DFT results

Compound & System & Theory & Remark & Result \\
\hline
(101)-oriented alpha-cristobalite SiO2 with 4.9 Q3 Si-OH surface sites per nm² & band of the symmetric N-C stretch of CH3 bonded to N (3 modes per cell) at the reacting site after the step Zn-O-H* + Hf(NMe2)4 → Zn-O-Hf(NMe2)3* + HNMe2 (earlier: ZnMe2 binds at O-H and loses Me as CH4, then H2O replaces the grafted group's Me with OH, releasing CH4), A_cell = 1.6 nm² & r2SCAN+rVV10 & such values missed their lab check in r2SCAN+rVV10; the product may have lower forms & harmonic wavenumber of the lowest mode in the band 938 1/cm; position of the band's highest-lying mode in the harmonic approximation 983 1/cm; harmonic frequency (E ⊥ surface) 977 1/cm; infrared absorption wavenumber (harmonic approx., in-plane field) 960 1/cm \\
clean Si(111)-(2×2) adatom surface & band of the umbrella of GeH3 bonded to Si (2 modes per cell) at the reacting site after the step Ge2H6(g) → GeH3* + GeH3* (at an adatom and the nearest rest atom (bare Si and bare Si)), A_cell = 1.5 nm² & r2SCAN+rVV10 & the product may have lower forms & harmonic wavenumber of the lowest mode in the band 759 1/cm; position of the band's highest-lying mode in the harmonic approximation 777 1/cm \\
clean Ru(0001) & band of the C-H stretch of CH3 bonded to N (the 2nd highest in wavenumber of 4 such; 4 modes per cell) at the reacting site after the step Ti(NMe2)4 → Ti(NMe2)3* + NMe2*, A_cell = 1.0 nm² & r2SCAN+rVV10 & such values missed their lab check in r2SCAN+rVV10; the product may have lower forms & harmonic wavenumber of the lowest mode in the band 2940 1/cm; position of the band's highest-lying mode in the harmonic approximation 2968 1/cm \\